PET-OMat-S (machine-learned potential) gives PdFe3 [Fm-3m] a K0 of 166 GPa. r2SCAN+D3(BJ)-ATM gives Ga₃PSb₂ [I4̄m2] a K0 of 64 GPa. Stillinger-Weber (force field) predicts that CdZn₅S₅Te [P3m1] has a K0 of 98 GPa. PET-OMAD-S (machine-learned potential) predicts that TlAlPAs [P3m1] has a K0 of 60 GPa.